At the HSE06 level, KAcSeTe(11-20) in R3m, #160 (4.6 Å thick film) shows a mean nearest-neighbour distance of 3.054 Å, a film thickness (nucleus to nucleus) of 2.834 Å and a closest atom–atom distance of 2.901 Å.